{"compound": "monoclinic hafnium oxide", "system": "Ni_Hf, spin magnetic moments of 1 and 2 μB in charge states -1 and -2, respectively", "method": "DFT (r2SCAN)", "remark": "the spin is unsure; such values missed their lab check", "0 K emission peak width (FWHM) for capture of a CBM electron by the -1 charge state [eV]": 0.57}